DFT results

4H-carborundum, boron dopant on a silicon site complexed with interstitial carbon, energetically preferred configuration in each charge state; hybrid DFT (HSE06) (remark: not checked against measurements); variation in defect formation energy with Fermi level at the top of the valence band, charge state -1, isotropic volume change of -1.5% 42 meV; variation in defect formation energy with Fermi level at the top of the valence band, charge state -1, isotropic volume change of +1.5% -43 meV; E_form(ε_biax = -2%) − E_form(ε_biax = 0), (001) plane, q = -1, E_F = E_V -107 meV; E_form(ε_biax = +2%) − E_form(ε_biax = 0), (001) plane, q = -1, E_F = E_V -150 meV; change in defect formation energy at -1% strain under uniaxial stress along [100] for charge state -1, most favorable orientation, Fermi level at the VBM -200 meV; change in defect formation energy at +1% strain under uniaxial stress along [100] for charge state -1, most favorable orientation, Fermi level at the VBM -113 meV
rutile SnO2 (space group P42/mnm), Al on Sn's site next to Al on Sn's site, in its lowest form at each charge; hybrid DFT (HSE06) (remark: the pair may not be bound; not checked against measurements); variation in defect formation energy with Fermi level at the top of the valence band, charge state -2, isotropic volume change of -1.5% -278 meV; variation in defect formation energy with Fermi level at the top of the valence band, charge state -2, isotropic volume change of +1.5% 253 meV; E_form(ε_biax = -2%) − E_form(ε_biax = 0), (001) plane, q = -2, E_F = E_V -339 meV; E_form(ε_biax = +2%) − E_form(ε_biax = 0), (001) plane, q = -2, E_F = E_V 207 meV; change in defect formation energy at -1% strain under uniaxial stress along [100] for charge state -2, most favorable orientation, Fermi level at the VBM -24 meV; change in defect formation energy at +1% strain under uniaxial stress along [100] for charge state -2, most favorable orientation, Fermi level at the VBM 34 meV